{"formula": "amorphous SiO2 with 4.1 OH per nm²", "case": "reaction O-H* + Hf(NMe2)4 → O-Hf(NMe2)3* + HNMe2 (Hf(NMe2)4 = tetrakis(dimethylamido)hafnium) at a full inhibitor layer of pivalic acid (bound by tBuCOOH + OH* → C5H9O2* + H2O; 2.8 per nm²), less one molecule per cell,, 1.45 nm² cell", "xc": "HSE06-D3(BJ)//r²SCAN+rVV10", "remark": "not checked against measurements; from a constrained structure, not a true saddle; one patch of a glass that a learned potential made; the slab has a lower form; the true top may be higher", "transition-state energy (relative to the separated reactants) [eV]": -0.59, "activation barrier (from the adsorbed state) [eV]": 0.42}
{"formula": "wurtzite AlN", "sg": "P63mc", "case": "vacancy of Al next to interstitial H, charge -2, Cs symmetry, local vibrational mode: the 3rd highest of 3, a bend or wag of H across its bond to N", "xc": "DFT (r2SCAN)", "isotope shift of the harmonic wavenumber (¹⁵N in place of ¹⁴N at an N 1.03 Å from the defect's H) [cm-1]": -3.8}
{"formula": "reaction [RuCl2(CO)3]2(g) + 5 SiH4(g) → Ru2Si3(s) + 2 SiCl2(g) + 6 CO(g) + 10 H2(g)", "xc": "RPBE//rev-vdW-DF2", "remark": "this method missed its lab check, putting depositions too far uphill", "electronic reaction energy [eV]": 2.13, "reaction free energy with each gas at 1 bar (200 °C) [eV]": -6.12, "reaction free energy with each gas at 1 bar (300 °C) [eV]": -7.67, "reaction free energy with each gas at 1 bar (400 °C) [eV]": -9.23}
{"formula": "gas-phase reaction Al(CH3CH2CH2CH2)(CH3)2 → Al(C2H4)(CH3)2 + C2H5", "xc": "rev-vdW-DF2//PBE0-D3(BJ)", "remark": "not checked against measurements", "reaction enthalpy at 298 K [kJ/mol]": 292.3}
{"formula": "P substituting for Co at the Σ9 (221)[1-10] symmetric tilt grain boundary in fluorite CoSi2", "case": "on a Co site at a distance of 1.4 Å from the grain boundary plane, 1 solute atom per 1.27 nm² of boundary", "xc": "DFT (r2SCAN)", "remark": "not checked against measurements", "segregation energy from a substitutional site in bulk CoSi2 (negative if bound) [eV]": 0.33}
{"formula": "polar orthorhombic (Pca21) HfO2 with Co on 6.25% of the cation sites and compensating vacancies on 3.12% of the O sites", "case": "stress-free, one quasi-random Hf30Co2O62 cell, single domain, axis 1 the long one and 3 along the polarization as counted from fluorite", "xc": "r²SCAN+rVV10", "remark": "not checked against measurements", "piezoelectric constant d33 [pm/V]": -1.5, "piezoelectric constant d31 [pm/V]": -2.5, "piezoelectric constant d32 [pm/V]": -2.4, "piezoelectric constant d15 [pm/V]": -2.7, "piezoelectric constant d24 [pm/V]": 6.3, "piezoelectric constant d33,f of a clamped film (along c) [pm/V]": -2.96}
{"formula": "a-HfO2 (F coverage: 6.7 nm⁻²)", "case": "inhibitor layer of butanethiol (bound by BuSH + F* → C4H9S* + HF), 1.19 nm² surface unit cell", "xc": "rev-vdW-DF2//r²SCAN+rVV10", "remark": "r2SCAN+rVV10 missed its lab check on layers' densities and losses; one patch of a glass that a learned potential made; sensitive to the site; the full layer is unfavourable at 200 °C and 100 Pa; the slab has a lower form; this layer may not form", "saturation coverage (until sites run out or further molecules gain over 0.8 eV less than the first) [molecules per nm²]": 4.2}
{"formula": "elementary step CCHO* + * → HCO* + C* on Ir(111)", "xc": "rev-vdW-DF2", "C-C distance in the transition state (breaking bond) [Å]": 2.00, "magnitude of the transition state's imaginary frequency (rigid slab) [cm-1]": 302, "net Bader charge on the adsorbate in the transition state [e]": -0.66, "zero-point correction to the forward barrier [eV]": -0.04}
{"formula": "titanium disilicide", "sg": "Cmcm", "case": "Si excess of 0.2 at.%", "xc": "RPBE + transition-state theory with r²SCAN vibrations", "remark": "the same calculation in r2SCAN missed its lab check on diffusion in compounds; leaves out a mechanism that could be faster; a lower path may exist", "Arrhenius activation energy at 300 °C of the net-transport (not tracer) diffusivity of Si (along b) [eV]": 2.84, "log10 of the net-transport (not tracer) diffusivity of Si in cm²/s at 100 °C (along b)": -37.6, "log10 of the net-transport (not tracer) diffusivity of Si in cm²/s at 300 °C (along b)": -24.2, "log10 of the net-transport (not tracer) diffusivity of Si in cm²/s at 400 °C (along b)": -20.5}
{"formula": "tetragonal (P42/nmc) HfO2 with V on 3.12% of the cation sites and N on 1.56% of the anion sites", "case": "stress-free, one quasi-random Hf31VO63N cell", "xc": "DFT (r2SCAN)", "remark": "not checked against measurements; the tetragonal cell is distorted, and is tetragonal only on average", "mean optical permittivity": 4.79}
{"formula": "Si-doped wurtzite Al0.75Sc0.25N with Si on 12.5% of cation sites and charge-compensating vacancies on 4.17% of cation sites", "case": "fully relaxed, one Al28Sc12Si6N48 SQS, uniform switching through the layered hexagonal (P6_3/mmc) structure", "xc": "DFT (r2SCAN)", "remark": "not checked against measurements", "switching barrier [meV per formula unit]": 189.4, "energy of the reversed state relative to the start, with the dopants left in place [meV per formula unit]": 23.8, "spontaneous polarization (half the charge switched along c) [μC/cm²]": 115.0}
{"formula": "ordered Hf0.5Zr0.5O2", "sg": "Pc", "case": "Al–F complex (Al_Hf–F_O), polar orthorhombic, layer-by-layer Hf/Zr ordering on (001), defect charge 0, O site (nearest neighbors: 2 Hf at 2.04–2.13 Å, 1 Zr at 2.17 Å)", "xc": "DFT (r2SCAN)", "Bader charge of O (one atom 2.0 Å from the defect's centre) [e]": -1.40, "Bader charge of O (one atom 2.2 Å from the defect's centre) [e]": -1.41, "Bader charge of O (one atom 2.3 Å from the defect's centre) [e]": -1.42, "Bader charge of O (one atom 2.5 Å from the defect's centre) [e]": -1.43, "Bader charge of O (one atom 2.7 Å from the defect's centre) [e]": -1.27, "Bader charge of O (one atom 2.9 Å from the defect's centre, the lower in value of 2 sorts there) [e]": -1.40}
{"formula": "O_i near the interfaces of the HfO2/SiO2/Si(001) stack", "case": "3.5 Å into the Si from interface 1, the upper (001) face of Si against SiO2, bonded to 2 Si at charge 0, Fermi level at the VBM of Si, against O2 molecules", "xc": "HISS", "remark": "one site in one model; not converged with the cell's size; not checked against measurements", "formation energy (charge 0) [eV]": -3.25}
{"formula": "clean NiSi(010) (Pnma setting, b the shortest axis)", "case": "N atom (bonded to 2 H and N) of intact adsorbed N2H4, areal coverage of 0.89 per square nanometer", "xc": "PBEsol ΔSCF on r²SCAN+rVV10 geometries", "remark": "its lab check passed, but had no case like this; the thin slab distorts; the surface is metastable, as it has a lower form; at best metastable, as a reacted form is lower", "core-level N 1s binding energy (from the Fermi level, calibrated to one measured line) [eV]": 399.98}
{"formula": "amorphous InGaZnO4 (cooled at 3 K/ps)", "case": "In atom (neighbours O at 2.04, 2.08, 2.17, 2.17 and 2.32 Å; nearest metal In at 3.15 Å; 4.93 Å from the defect) at an O vacancy (charge +1; the missing O was bonded to 1 In, 1 Ga and 2 Zn; nearest metals Zn at 1.9 Å, Ga at 2.0 Å, In at 2.5 Å, Zn at 2.9 Å and Ga at 3.7 Å)", "xc": "HSE06 on r²SCAN geometries", "remark": "a learned potential made the glass; this form is never the stable one in HSE06", "net s spin on the atom (in its PAW sphere) [electrons]": 0.004, "net p spin on the atom (in its PAW sphere) [electrons]": 0.003, "net d spin on the atom (in its PAW sphere) [electrons]": 0.001}
{"formula": "decomposition of chemisorbed or physisorbed SiHI2 to surface-bound SiI2 and H on Co/Si-terminated CoSi(100)", "xc": "harmonic transition-state theory on r²SCAN+rVV10//rev-vdW-DF2", "remark": "the same calculation in rev-vdW-DF2 missed its lab check on barriers; the slab's lower magnetic state isn't used", "log10 of the forward rate constant in s⁻¹ (200 °C)": 12.7, "log10 of the forward rate constant in s⁻¹ (300 °C)": 12.8, "log10 of the forward rate constant in s⁻¹ (400 °C)": 12.9, "log10 of the backward rate constant in s⁻¹ (300 °C, per site at unit coverages)": 12.9}
{"formula": "gas-phase dissociative ionization e⁻ + GaMe2(SiCl3) → GaMe2 + SiCl3⁺ + 2 e⁻", "xc": "r²SCAN-D4//ωB97X-D3(BJ)", "remark": "not checked against measurements", "thermochemical threshold energy at 0 K [eV]": 10.88}
{"formula": "LuO⁻ formation by electron attachment to gas-phase LuOF with loss of a neutral fluorine atom", "xc": "B2GP-PLYP-D3(BJ)//ωB97X-D3(BJ)", "remark": "not checked against measurements", "thermochemical threshold energy at 0 K [eV]": 4.11}
{"formula": "dissociative electron attachment to gas-phase CoF(NH2) forming NH2⁻ and CoF", "xc": "B2GP-PLYP-D3(BJ)//ωB97X-D3(BJ)", "remark": "not checked against measurements; a ground state's spin is unsure", "thermochemical threshold energy at 0 K [eV]": 3.03}
{"formula": "wurtzite AlN with Hf on 2.08% of the cation sites and C on 2.08% of the anion sites", "case": "fully relaxed, single Al47HfCN47 SQS, single domain", "xc": "hybrid DFT (HSE06)", "remark": "not checked against measurements", "piezoelectric constant e33 [C/m²]": 1.75, "piezoelectric constant e31 [C/m²]": -0.64, "piezoelectric constant e15 [C/m²]": -0.30, "piezoelectric constant e31,f of a clamped film [C/m²]": -1.17}
{"formula": "O vacancy (V_O) in an MIM stack of amorphous HfO2 with TiN(111) electrodes, 5.2 more O atoms/nm²", "case": "1.6 Å from the outermost atomic plane of the electrode at interface 2, coordinated by 3 Hf and 3 Ti, 8.6×10¹³ cm⁻²", "xc": "DFT-PBEsol", "remark": "one site in one model; not checked against measurements", "formation energy at the electrode's Fermi level (against O2 molecules) [eV]": 5.00, "scavenging energy to move this site's O into the electrode (negative if favourable) (between the electrode's inner atoms) [eV]": 6.10, "scavenging energy to move this site's O into the electrode (negative if favourable) (in a vacancy of N that the electrode already has) [eV]": 0.47}
{"formula": "SiH3SiHSiH3 adsorbed on Si-terminated NbSi2(10-12)", "xc": "rev-vdW-DF2", "remark": "some starts fell apart, so it may be short-lived", "net Bader charge on the adsorbate [e]": -0.69, "work function change on adsorption (one adsorbate per 1.53 nm²) [eV]": -0.39, "highest harmonic wavenumber of the adsorbate [cm-1]": 2176}
{"formula": "Langmuir–Hinshelwood reaction between MoO2NBr* and H* giving MoO2N* and HBr* on Mo/N-terminated beta-Mo2N(001)", "xc": "RPBE//rev-vdW-DF2", "remark": "this method puts whole depositions too far uphill", "reaction energy (each species adsorbed separately) [eV]": 1.71}
{"formula": "silicon", "sg": "Fd-3m", "case": "intrinsic stacking fault (ISF) on (111), εzz = −3% (z ∥ plane normal), enthalpy at the corresponding fixed σzz", "xc": "HSE06 on r²SCAN geometries", "remark": "not checked against measurements", "fault energy [mJ/m²]": 81.9}